* BiPbFr in #44: r2SCAN+rVV10 me* (DOS) 1.4 m0, conduction-band effective DOS at 300 K 4.2e+19 cm^-3, splitting between the lowest and second-lowest conduction bands 0.24 eV, hole effective mass 0.53 m0, hole DOS mass mdh 2.8 m0, valence-band effective DOS at 300 K 1.2e+20 cm^-3
* ordered Ba0.5Sr0.5WO4 in #119: r²SCAN CBM effective mass 1.10 m0
* Se2F in P1: r2SCAN+rVV10 VB1–VB2 splitting 1.74 eV
* BaSr2Cu in Pnna: r²SCAN volume magnetization μ0M 0.010 T, spin polarization ratio at the Fermi level -4 %
* SrSb2F12 in #5: r2SCAN+rVV10 elastic shear modulus 5.8 GPa, modulus of elasticity 15.5 GPa, ν 0.35, D_calc 4.16 g/cm3, bulk modulus under hydrostatic loading 16.3 GPa, universal anisotropy index (5G_V/GR + KV/KR − 6) 7.2
* Cu2Ni2Ca3As4 in #164: r²SCAN perceptual lightness L* 63, CIE 1976 a* coordinate 2, CIE 1976 b* coordinate -6, C* 6
* eta-carbide Co6Mo6C: r²SCAN Drude plasma frequency 2.61 eV, Fermi velocity vF (rms) 2.17 ×10⁵ m/s, resistivity–mean free path product (ρλ) 17.8 ×10⁻¹⁶ Ω m², transport spin polarisation 24 %
* ReLa3O8 in #63: r2SCAN shifted to the HSE06 gap na(589 nm) 2.43, index of refraction for b-polarized light (589 nm) 2.38, refractive index along the c axis at 589 nm 2.41
* MnFe5P6O24 in #1: r2SCAN+U volume magnetization μ0M 0.027 T
* ZnPd5Mn2 in #55: r²SCAN theoretical electronic band gap 0.00 eV
* YbGeBr4 in #10: r2SCAN+rVV10 conduction-band mass along the layers 0.58 m0, me* (DOS) 1.4 m0, conduction-band effective DOS at 300 K 4.4e+19 cm^-3, splitting between the lowest and second-lowest conduction bands 0.64 eV, hole effective mass 33 m0, in-plane hole effective mass m*h,∥ 22 m0
* PdIrHfMg in #216: r²SCAN elastic constant C11 191 GPa, elastic constant C12 157 GPa, elastic constant C44 73.2 GPa
* Nb3TiO6 in #148: r2SCAN+U principal EFG component Vzz at the Ti site 1.57 ×10²¹ V/m², quadrupole asymmetry parameter for titanium 0.00, magnitude of CQ(Ti) 9.38 MHz, highest Ti NQR frequency 2.01 MHz, principal EFG component Vzz at the Nb site 6.77 ×10²¹ V/m², quadrupole asymmetry parameter for niobium 0.93
* LaK3Sb2O6 in #164: r²SCAN elastic shear modulus 21.5 GPa, modulus of elasticity 54.6 GPa, ν 0.27, D_calc 4.12 g/cm3, bulk modulus under hydrostatic loading 37.8 GPa, universal anisotropy index (5G_V/GR + KV/KR − 6) 0.83
* In2CuSeS3 in #1: r²SCAN Pugh's ratio B/G 3.05, speed of longitudinal sound waves 3.39 km/s, speed of sound (transverse waves) 1.62 km/s, average sound velocity 1.82 km/s, θ_Debye 187 K, κph,min 0.44 W/(m K)
* Zn3MnHf4 in #123: r²SCAN reflectance dip wavelength 480 nm, reflectance at the local minimum of the reflection spectrum 50 %